DFT results

## RbBiO3 (space group Pm-3m), -2.4% uniaxial strain along [110]
LAK results
N(E) within ~0.2 eV of EF: 0.322 states/eV per atom

## 2H-TaS2 (space group P63/mmc), at 1.5 GPa
PBE+D3(BJ) results
lowest zone-center optical phonon frequency (negative if imaginary): 22.64 cm^-1

## Ge2Bi4Se3Te5 (space group R3m, rhombohedral)
rev-vdW-DF2 results
N(E) within ~0.4 eV of EF: 0.384 states/eV per atom

## Sn3Ge3Si2 (space group P3m1, trigonal)
r²SCAN results
N(E) within ~0.2 eV of EF: 0.037 states/eV per atom